Calculated properties

L12 Ir3Sc by r2SCAN, from the Fermi surface → mean intraband plasma frequency 6.28 eV
NdMn4Al8 (space group I4/mmm), (100) surface by DFT-r2SCAN (remark: on the Al side of (100), N next to Mn, H to Al and Mn) → adsorption energy ΔE_ads of NH3 dissociated into neighboring fragments, calculated with r2SCAN -1.21 eV